YBiV$_{2}$O$_{8}$ (I-4m2) by mBEEF -> BiVO$_{4}$–YVO$_{4}$ mixing energy (I41/amd endmembers as reference) 4.116 meV/atom
α-gallium nitride, sheared by +4.5% between the [1-100] and [11-20] axes by LAK -> theoretical band gap 2.38 eV; vs measured: unstrained GaN (hexagonal, P63mc): band gap = 3.4 eV